DFT results

Mg2ZnWO6 (R3), Ga incorporated on the Mg sublattice (site 2 of 2), 1 out of 8 / r²SCAN / length of lattice vector a 5.147 Å / cell parameter along the c axis 13.80 Å / ⟨d_NN⟩ (dopant site, 6-fold coordination) 2.023 Å / relative change in volume per atom -0.744 %
TiWCo4 (P-6m2), Sc incorporated on the Ti sublattice, 1 out of 6 / r²SCAN / length of lattice vector a 4.735 Å / cell parameter along the c axis 7.691 Å / ⟨d_NN⟩ (dopant site, 16-fold coordination) 2.831 Å / relative change in volume per atom 0.818 %
ordered Cs1.5Li1.5As (R-3m), Cd incorporated on the Li sublattice, 1 out of 12 / PBEsol / length of lattice vector a 6.434 Å / cell parameter along the c axis 22.43 Å / ⟨d_NN⟩ (dopant site, 2-fold coordination) 2.517 Å / relative change in volume per atom 1.109 %
InSbSTe2 (Pm) / HSE06+D3 / length of lattice vector a 7.064 Å / lattice constant b 4.116 Å / cell parameter along the c axis 10.22 Å / ρ 6.032 g/cc / mean distance to the closest neighbouring atom 2.787 Å / β (conventional cell) 104.1 deg